r²SCAN run on MnTe [F-43m], (331) surface (remark: may be polar) finished: specific surface energy = 0.48 J/m²